r2SCAN+rVV10 with HSE06 band edges predicts that a bilayer with WTeS on top of PtSeS (remark: this method failed a lab check: barrier for holes) has a barrier height for holes going from PtSeS to WTeS of -0.675 eV. r2SCAN+rVV10 gives Fm-3m Al(100) on P-3m1 SrMg2Sb2(10-11) a shortest film–substrate distance of 2.88 Å and an interface dipole barrier of 0.840 eV. r2SCAN+rVV10 with HSE06 band edges gives monolayer SnS2 on ZrSiSe (remark: this method failed a lab check: a barrier's change between two contacts, against spectra) an n-type Schottky barrier of 0.296 eV and a p-type Schottky barrier of 2.17 eV. r2SCAN+rVV10 with HSE06 band edges predicts that the tetragonal Cs2HgO2(101)/cubic Mg2Ge(111) interface, fit 2 has a barrier height for holes going from Cs2HgO2 to Mg2Ge of -3.19 eV and a barrier height for electrons going from Mg2Ge to Cs2HgO2 of -0.204 eV. r2SCAN+rVV10 with HSE06 band edges gives the orthorhombic AlInN2(010) [wurtzite (10-10)]/orthorhombic LaCrO3(110) interface a barrier height for holes going from AlInN2 to LaCrO3 of 0.650 eV and a barrier height for electrons going from LaCrO3 to AlInN2 of -1.24 eV. r2SCAN+rVV10 with HSE06 band edges gives the tetragonal CuGaSe2(101)/cubic BaSnO3(110) interface a barrier height for holes going from CuGaSe2 to BaSnO3 of 2.48 eV and a barrier height for electrons going from BaSnO3 to CuGaSe2 of 1.26 eV. r2SCAN+rVV10 with HSE06 band edges predicts that I4/mmm Ba2PbO4(112) on Fm-3m ZrO2(111), fit 2 has a barrier height for holes going from Ba2PbO4 to ZrO2 of 0.535 eV and a barrier height for electrons going from ZrO2 to Ba2PbO4 of -2.05 eV. r2SCAN+rVV10 predicts that hexagonal Mo2GaC(0001) on a monoclinic Bi2In4S9(001) substrate (remark: this method failed a lab check: work of separation) has a work per unit area to separate the interface into two free surfaces of 3.01 J/m2. DFT-r2SCAN predicts that Ca2Sn3O8 (R-3m) has an in-plane strain for the best match to a 4H-SiC(0001) substrate without symmetry breaking of 2.0 %, a minimum matching area on 4H-SiC(0001) within 2% lattice mismatch of 33 Å², a misfit strain for the best simple symmetry-preserving match to 4H-SiC(0001) of 2.0 % and an ε_misfit on 4H-SiC(0001) (best simple lattice match) of 2.0 %. r2SCAN+rVV10 with HSE06 band edges gives P213 RuSi(110) on I-43d Th3Sb4(110) a barrier height for holes going from RuSi to Th3Sb4 of 0.0697 eV and a barrier height for electrons going from Th3Sb4 to RuSi of 0.631 eV. r2SCAN+rVV10 with HSE06 band edges predicts that a bilayer with BN on top of PtO2 has a barrier height for electrons going from PtO2 to BN of 3.76 eV. r2SCAN+rVV10 predicts that F-43m InAs(111)A on Fm-3m BaF2(111), fit 2 has a work per unit area to separate the interface into two free surfaces of 0.656 J/m2, a shortest film–substrate distance of 2.32 Å and an interface dipole barrier of 1.18 eV. r2SCAN+rVV10 gives tetragonal MnGa(110) on a trigonal Sm2O2S(01-11) substrate (remark: this method failed a lab check: work of separation) a work per unit area to separate the interface into two free surfaces of 1.14 J/m2. r2SCAN+rVV10 with HSE06 band edges predicts that C2/m Al2O3(100) on Pbam PbZrO3(001) has a barrier height for holes going from Al2O3 to PbZrO3 of -0.815 eV and a barrier height for electrons going from PbZrO3 to Al2O3 of 2.29 eV. HSE06+SOC gives GaSb/InGaAs (In fraction 0.625) on a (001) GaSb substrate a barrier height for electrons going from GaSb to In0.625Ga0.375As of -0.842 eV, a barrier height for holes going from GaSb to In0.625Ga0.375As of 0.421 eV, a calculated band gap Eg of GaSb of 0.589 eV and a calculated band gap Eg of In0.625Ga0.375As of 0.168 eV. r2SCAN+rVV10 with HSE06 band edges gives the tetragonal K2PdCl4(001)/monoclinic TaON(100) interface a barrier height for holes going from K2PdCl4 to TaON of 1.61 eV and a barrier height for electrons going from TaON to K2PdCl4 of 1.58 eV. HSE06+SOC predicts that AlGaAs (Al fraction 0.9375)/AlAs on a (001) GaAs substrate has a barrier height for electrons going from Al0.9375Ga0.0625As to AlAs of -0.0365 eV, a barrier height for holes going from Al0.9375Ga0.0625As to AlAs of 0.0397 eV, a calculated band gap Eg of Al0.9375Ga0.0625As of 1.97 eV and a calculated band gap Eg of AlAs of 1.97 eV. r2SCAN+rVV10 gives tetragonal TaMoN(001) on a SnSe(100) (Pnma) substrate a shortest film–substrate distance of 2.83 Å and an interface dipole barrier of -0.746 eV. r2SCAN+rVV10 with HSE06 band edges predicts that the tetragonal TmOI(001)/tetragonal CuGaS2(110) interface (remark: 4f levels left out) has a barrier height for holes going from TmOI to CuGaS2 of -0.622 eV and a barrier height for electrons going from CuGaS2 to TmOI of 1.21 eV. r2SCAN+rVV10 gives Ge3AsP2 (#12) a D_calc of 4.43 g/cc, a ΔE vs. competing phases of 0 meV per atom and an energy of cohesion of 3.76 eV per atom. r2SCAN+rVV10 gives cubic Co2FeSi(110) on a cubic Ag(110) substrate a work per unit area to separate the interface into two free surfaces of 2.56 J/m2, a shortest film–substrate distance of 2.63 Å and a ΔΦ (Co2FeSi relative to Ag) of 0.591 eV. HSE06+SOC predicts that CdS0.125Se0.8125Te0.0625/Cd0.625Mg0.375Se on Zn0.125Cd0.875Se(001) has a barrier height for electrons going from CdS0.125Se0.8125Te0.0625 to Cd0.625Mg0.375Se of 0.395 eV, a barrier height for holes going from CdS0.125Se0.8125Te0.0625 to Cd0.625Mg0.375Se of 0.365 eV, a calculated band gap Eg of CdS0.125Se0.8125Te0.0625 of 1.32 eV and a calculated band gap Eg of Cd0.625Mg0.375Se of 2.08 eV. r2SCAN+rVV10 gives tetragonal TaAs(001) on a tetragonal YSi2(001) substrate a work per unit area to separate the interface into two free surfaces of 1.42 J/m2, a shortest film–substrate distance of 2.47 Å and a ΔΦ (TaAs relative to YSi2) of 0.00349 eV. r2SCAN+rVV10 with HSE06 band edges gives the cubic Ag(111)/hexagonal InGaO3(0001) contact (remark: this method failed a lab check: a barrier's change between two metals on one substrate) an n-type Schottky barrier of -0.560 eV and a p-type Schottky barrier of 3.86 eV.